Computed values

The three-layer (111) twin lamella in InAs [F4̄3m] (both faces together, repeated every 53 Å) was studied in HSE06 on r2SCAN geometries (remark: not checked against measurements; the cell has little or no gap), where its calculated energy gap E_g of the pristine crystal (no fault) equals 0.345 eV.